crystal & space group & case & theory & remark & result \\
\hline
hexagonal Al1 Cu1 & P-6m2 & +2% uniaxial deformation along [1-100], cell otherwise fixed & EAM (force field) & - & lowest optical phonon at the zone centre (negative if imaginary) 161.8 cm⁻¹ \\
rhombohedral Ge1 Hf1 N8 Si4 & R3m & - & GFN1-xTB (tight binding) & - & lowest optical phonon at the zone centre (negative if imaginary) 132.4 cm⁻¹ \\
Cu5ClBr4 & I4/mmm & - & PBEsol+D3 & - & lowest optical phonon at the zone centre (negative if imaginary) -34.94 cm⁻¹ \\
pyrite-type palladium diarsenide & - & - & MACE-MPA-0 (machine-learned potential) & - & lowest optical phonon at the zone centre (negative if imaginary) 85.28 cm⁻¹ \\
monoclinic Al1 As5 In5 N1 & Pm & - & MACE-MPA-0 (machine-learned potential) & - & lowest optical phonon at the zone centre (negative if imaginary) -226.6 cm⁻¹ \\
CrNbCN & R3m & - & PET-OMat-S (machine-learned potential) & - & lowest optical phonon at the zone centre (negative if imaginary) 165.3 cm⁻¹ \\
CaPbTi2O6 & P4mm & at 2.5 GPa & PBE & - & lowest optical phonon at the zone centre (negative if imaginary) 59.28 cm⁻¹; mean electronic relative permittivity 6.224; long-wavelength refractive index (mean over directions) 2.495; birefringence (extraordinary less ordinary index) -0.171 \\
monoclinic Ga1 Sb1 Te3 & Cc & - & PET-OMAD-S (machine-learned potential) & - & lowest optical phonon at the zone centre (negative if imaginary) 41.55 cm⁻¹ \\
In8Te2Se3S3 & P3m1 & - & PET-MAD-S 1.6+D3(BJ) (machine-learned potential) & - & lowest optical phonon at the zone centre (negative if imaginary) 11.38 cm⁻¹ \\
tetragonal Co1 Na5 O2 S1 & P4/mmm & ε_biax = -0.5% in the (001) plane & PBE & - & lowest optical phonon at the zone centre (negative if imaginary) 79.66 cm⁻¹ \\
CuZn2GaS4 & I-42m & +1% uniaxial strain along [001] & r2SCAN & - & lowest optical phonon at the zone centre (negative if imaginary) 87.76 cm⁻¹; mean electronic relative permittivity 6.303; long-wavelength refractive index (mean over directions) 2.511 \\
cubic ordered In0.75Ga0.25Sb & P-43m & - & PBE & doubtful & lowest optical phonon at the zone centre (negative if imaginary) 39.09 cm⁻¹ \\
trigonal Au1 B2 C2 Li1 & P-3m1 & - & MACE-MPA-0 (machine-learned potential) & doubtful: it relaxed to a cell whose proportions differ from the given one's by over 8% & lowest optical phonon at the zone centre (negative if imaginary) 17.08 cm⁻¹ \\
trigonal Ag2 Al1 Co2 Sb1 & P3m1 & - & SevenNet-l3i5 (machine-learned potential) & - & lowest optical phonon at the zone centre (negative if imaginary) 75.98 cm⁻¹ \\
CsCl-type LaZn & Pm-3m & -2% biaxial strain in the (111) plane & PET-OMAD-S (machine-learned potential) & - & lowest optical phonon at the zone centre (negative if imaginary) 113.6 cm⁻¹ \\
L12 AuCu3 & Pm-3m & under uniaxial strain of +3% in the [001] direction & r2SCAN & - & lowest optical phonon at the zone centre (negative if imaginary) 101.7 cm⁻¹ \\